Computed values

NiAs-type cobalt arsenide by SevenNet-l3i5 (machine-learned potential) → polycrystalline shear modulus in the Voigt-Reuss-Hill approximation 57.57 GPa, Young's modulus (Voigt–Reuss–Hill average) 154.6 GPa, E − E(Pnma) 29.85 meV atom⁻¹, Poisson's ratio ν_H in the Hill approximation 0.342, polycrystalline longitudinal sound velocity 5.464 km s⁻¹, aggregate shear-wave velocity V_S 2.675 km s⁻¹